{"formula": "Fe7Ni3", "case": "slab model of the (100) surface, approximately 13 Å thick, {110} in cubic notation, with manganese replacing the outermost iron", "xc": "DFT-PBEsol", "WF [eV]": 4.24}